Crystal & Symmetry & System & Theory & Remark & Result & expt. \\
\hline
monoclinic Cd2Zn3S2Se3 & Cm, No. 8 & - & r2SCAN & - & theoretical electronic band gap 1.2 eV & - \\
(11-20)-oriented rhombohedral RbLi2InCl6 surface & R-3, No. 148 & film thickness 9.6 Å & r2SCAN & - & electron affinity χ 3.8 eV & - \\
wolframite-type InVO4 & P2/c, No. 13 & P on the O site (2-fold site), 12.5% P substitution & PBEsol & - & net μ_spin per cell 1 μ_B; highest spin magnetic moment among all atomic sites 0.427 μ_B & - \\
stannite-type Cu2HgSnTe4 & - & - & BEEF-vdW & - & theoretical energy of the lowest unoccupied state relative to the highest occupied state 0.000 eV & - \\
InGa7Sb8 & Pmm2 & neutral Sb vacancy (site 2 of 6), 32-atom cell, from the pure elements & PBEsol & - & energy of formation 2.2 eV & - \\
hexagonal close-packed Mg & - & neutral Mg vacancy, 36-atom cell, chemical potentials of the pure elements & EAM (force field) & - & energy of formation 0.7 eV & Mg (hcp, P63/mmc): vacancy formation energy 0.89 eV (one of two values listed) \\
cubic InN & F-43m, No. 216 & Cr on the In site, site fraction 1/16 & r2SCAN & doubtful & energy of substitution -0.4 eV & - \\
monoclinic Sc6Te3S2 & C2, No. 5 & - & PBEsol & - & mean atomic volume 23 Å³/atom & - \\
(010)-oriented orthorhombic Sc2Te3 surface & Immm, No. 71 & film thickness 17.3 Å & HSE06 & - & theoretical electronic band gap 1.0 eV & - \\
monoclinic Bi2Sb2Se3Te3 & C2/m, No. 12 & neutral Te-on-Bi antisite, 30 atoms per supercell & r2SCAN+D3(BJ) & - & theoretical energy of the lowest unoccupied state relative to the highest occupied state 0.000 eV & - \\
tetragonal Zr2Pt9Sn & P4/mmm, No. 123 & Ni on the Pt site (site 2 of 4), site fraction 1/18 & PBEsol+DMFT & - & largest local d moment surviving at long times in the paramagnet 0.067 μ_B; maximum instantaneous local moment of a d shell 1.011 μ_B & - \\
(100)-oriented monoclinic Pb5S3Se2 surface & C2/m, No. 12 & film thickness 12.2 Å & r2SCAN+SOC & - & valence band maximum below the vacuum level 5.1 eV & - \\